Simulation summary

(NH₂ + H)/Si(100)-(2×1) with one pair on every dimer and all pairs oriented alike along the row, band of the rock of NH2 bonded to Si (mixed with the Si-N stretch of NH2 bonded to Si; the lower in wavenumber of 2 such; 3 modes per cell) at the reacting site after the step N-H* + MoO2Cl2 → N-MoO2Cl* + HCl, 1.2 nm² cell by PBEsol (remark: the product may have lower forms) => harmonic wavenumber (intensity-weighted mean) 808 cm-1
Mg3Sn in P63/mmc, r2SCAN structure by r2SCAN => ballistic conductance per area (across the (0001) plane) 0.725 ×10¹⁵ S/m², ballistic conductance per area (across the (10-10) plane) 0.608 ×10¹⁵ S/m², ballistic conductance per area (across the (11-20) plane) 0.616 ×10¹⁵ S/m², ballistic conductance per area (across the (10-11) plane) 0.680 ×10¹⁵ S/m²
the aqueous equilibrium [HfF2(OH)4]²⁻ + HF ⇌ [HfF3(OH)3]²⁻ + H2O by r2SCAN-D4/SMD//B3LYP-D4 with 12 explicit outer waters (remark: not checked against measurements, and ωB97M-V/SMD's mean absolute error on binding constants is 1.8 log units) => log10 of the equilibrium constant at 25 °C 7.6
Sc(CH3C(O)CHC(CH2)O)(acac) adsorbed on Al/Sc-terminated Al3Sc(111), acac: acetylacetonate by rev-vdW-DF2 => net Bader charge on the adsorbate -1.66 e, work function change on adsorption (one adsorbate per 2.03 nm²) -0.44 eV, highest harmonic wavenumber of the adsorbate 3115 cm-1
a-InGaZnO₄ (low density, 4.75 g/cc), Zn atom (bonded to 4 O; 2.87 Å from the defect) at an O vacancy holding two H (charge +2; as one H on metal and a hydroxyl; the missing O was bonded to 1 In and 3 Zn; nearest metals Zn at 1.9 Å, In at 1.9 Å, Zn at 2.0 Å, Zn at 3.1 Å and Zn at 3.2 Å) by r2SCAN (remark: such values missed their lab check; a learned potential made the glass) => quadrupole coupling C_Q of ⁶⁷Zn -7.0 MHz, field-gradient asymmetry η 0.65
c-BP, Ta atom occupying a B lattice site (Ta_B) by DD-RSH-CAM => highest stable charge 2 e, lowest stable charge 0.00 e
aqueous cleavage of the Si-O bond of Si(OH)2(O⁻)-OSiH3 (a cluster model of SiO2 in an alkali) by H3PO4, 3 further explicit waters, etchant at 1 mol/L, associative path by LC-ωPBE-D3(BJ)/SMD//B3LYP-D4 (remark: this method missed its lab check) => Gibbs energy of the reactant complex relative to the separated reactants (25 °C) -63.4 kJ/mol, Gibbs energy of the first transition state relative to the separated reactants (Si-O forms, 25 °C) -24.9 kJ/mol, Gibbs energy of the intermediate relative to the separated reactants (adduct, 25 °C) -26.5 kJ/mol, Gibbs energy of the second transition state relative to the separated reactants (Si-O breaks and H transfer, 25 °C) -0.2 kJ/mol, Gibbs energy of the product complex relative to the separated reactants (25 °C) -47.1 kJ/mol
gas-phase reaction Ru(EtCp)(dmpd) + NH3 → Ru(EtCp)(NH2) + Hdmpd, dmpd: 2,4-dimethylpentadienyl by PBE0-D3(BJ) (remark: not checked against measurements) => reaction enthalpy at 298 K 214.5 kJ/mol, reaction entropy at 298 K and 1 bar 80 J/(mol K)
first-order saddle point on the gas-phase potential energy surface for SiCl(CH₃)₃ + C₆H₅OH → Si(CH₃)₃(OC₆H₅) + HCl, singlet path; second reactant: a molecular model of a phenolic hydroxyl; surface modeled: an oxidised carbon mask, or a resist by ωB97X-D3(BJ) => Si-Cl distance (breaking bond) 2.43 Å, Si-Cl Mayer bond order (breaking bond) 0.65, H-O distance (breaking bond) 0.99 Å, H-O Mayer bond order (breaking bond) 0.82, Si-O distance (forming bond) 2.08 Å, Si-O Mayer bond order (forming bond) 0.46
HCl adsorbed on low-cristobalite SiO₂(101) with a surface OCH₃ density of 4.9 nm⁻², coverage 0.61 per nm², intact by CCSD(T)-corrected RPA+rSE//r2SCAN+rVV10 (remark: not checked against measurements) => adsorption energy (negative if bound) -0.32 eV
gas-phase reaction TiCpH(NMe2)2 → TiCp(NMe2) + HNMe2 by PBE0-D3(BJ) (remark: not checked against measurements; the saddle lies below the separated products; the products need a change of spin) => activation enthalpy at 298 K (one step) 161.6 kJ/mol, activation entropy at 298 K and 1 bar (one step) 13 J/(mol K)
the gas-phase reaction ZrCl3(Me-amd) → ZrCl3 + Me-amd, Me-amd: N,N'-dimethylacetamidinato by a collision-limit estimate on ωB97M-V//PBE0-D3(BJ) (remark: not checked against measurements; unsure, as CCSD(T) disagrees) => log10 of an upper bound on the high-pressure rate constant in s⁻¹ (200 °C) -31.6, log10 of an upper bound on the high-pressure rate constant in s⁻¹ (300 °C) -22.8, log10 of an upper bound on the high-pressure rate constant in s⁻¹ (400 °C) -16.7